Computed values

[RPA@r2SCAN] V₂Ti₂N (space group P4/mmm, no. 123) (remark: doubtful: it includes the strain energy of another functional's geometry): energy of mixing from Ti4N and V4N in the Pm-3m structure = -20.11 meV/atom